| Crystal | Symmetry | Method | Computed smallest direct band-gap energy Eg,dir [eV] |
|---|---|---|---|
| AuScGe | No. 216 | HSE06 | 1.26 |
| GaNaO2 | No. 166 | r2SCAN | 4.22 |